Computed values

Q: What does PBE0-D3(BJ) on r2SCAN+rVV10 geometries give for one Ar atom in glassy InGaZnO4 (remark: not checked against measurements; a learned potential made the glass)?
A: The binding energy at the deepest site in the host (free gas as zero, negative if bound, median across 5 cells) is 1.41 eV.

Task: estimate the rev-vdW-DF2 on r2SCAN+rVV10 geometries result for one Kr atom in amorphous TiSi2O6 (remark: not checked against measurements; a learned potential made the glass; in some cells counted from a lower form of the glass).
Answer: binding energy at the deepest site in the host (free gas as zero, negative if bound, median across 5 cells) -0.21 eV

Task: estimate the rev-vdW-DF2 on r2SCAN+rVV10 geometries result for one H2 molecule in amorphous silicon nitride with excess silicon and 13 at.% incorporated H (SiN:H, simulated as Si52N56H16) (remark: not checked against measurements; the glass is a bond-switching model).
Answer: binding energy at the deepest site in the host (free gas as zero, negative if bound, median across 5 cells) -0.12 eV

Q: What does rev-vdW-DF2 on r2SCAN+rVV10 geometries give for one Ar atom in amorphous GeSe (remark: not checked against measurements; a learned potential made the glass)?
A: The binding energy at the deepest site in the host (free gas as zero, negative if bound, median across 5 cells) is 0.21 eV.

Task: estimate the r2SCAN+rVV10 result for one Ne atom in glassy La2Si2O7 (remark: not checked against measurements; a learned potential made the glass; in some cells counted from a lower form of the glass, or a structure isn't fully relaxed).
Answer: binding energy at the deepest site in the host (free gas as zero, negative if bound, median across 5 cells) -0.01 eV and ΔE_sol with ZPE (most stable site, relative to the free gas, < 0 if bound, median of 5 cells) 0.02 eV

Q: What does r2SCAN+rVV10 give for one CO molecule in glassy As2Se3 (remark: not checked against measurements; a learned potential made the glass)?
A: The binding energy at the deepest site in the host (free gas as zero, negative if bound, median across 5 cells) is -0.16 eV and the ΔE_sol with ZPE (most stable site, relative to the free gas, < 0 if bound, median of 5 cells) is -0.13 eV.

Task: estimate the PBE0-D3(BJ) on r2SCAN+rVV10 geometries result for one H2O molecule in glassy SnO2 (remark: not checked against measurements; a learned potential made the glass; for the intact gas, which may also react with the glass).
Answer: binding energy at the deepest site in the host (free gas as zero, negative if bound, median across 5 cells) -0.79 eV

Task: estimate the PBE0-D3(BJ) on r2SCAN+rVV10 geometries result for one H2 molecule in glassy Zr2Al2O7 (remark: not checked against measurements; a learned potential made the glass; for the intact gas, which may also react with the glass).
Answer: binding energy at the deepest site in the host (free gas as zero, negative if bound, median across 5 cells) 0.05 eV